At the r2SCAN level, the (112̄0) face of CaBAsO₅ (space group P3₁) shows an E_surf of 0.69 J m⁻².

According to r2SCAN+rVV10, the (0001) face of PaS₂ (space group P3̄m1) has an E_surf of 0.13 J m⁻².

At the r2SCAN level, CaTi₂Nb₄N₁₀ (space group Cm) shows a volume of 12.2 A^3/atom.

According to the study of adsorption in BEEF-vdW (on RPBE's structures), the (101̄4) face of TiVN₂ (space group R3̄m) (slab: large) has a BEEF-vdW ensemble uncertainty in the H adsorption energy of 0.10 eV.

At the PBEsol level, the (0001) face of Y₆PtCu₂₃Zn₆ (space group P3m1) shows an E_surf of 1.47 J m⁻².

At the HSE06 level, Be₂SeS (space group Pna2₁) shows a volume of 15.6 A^3/atom.

According to PET-MAD, the (001) surface of FeB (space group Pccn) has an adsorption energy of intact H₂ from a machine-learned potential, with geometries optimized by the same potential of -0.66 eV.

According to r2SCAN+rVV10, the (010) face of Ba₂Ca₂Cu₂Ga₂O₆SeS (space group P2₁/m) (remark: about 0.8 eV less on a face of like energy; the crystal distorts in a learned potential) has a semilocal EA of 3.34 eV and an ionization energy (IE) calculated with a semilocal XC functional of 4.27 eV.